Within SevenNet-0+D3(BJ) (machine-learned potential), LaLu$_{2}$TaO$_{7}$ (Cmcm) is found to have a lowest zone-center optical phonon frequency (negative if imaginary) of 70.14 1/cm.

Within DFT (LDA), CS$_{2}$ (Cmce) (at 1 GPa) is found to have a lowest zone-center optical phonon frequency (negative if imaginary) of 61.06 1/cm.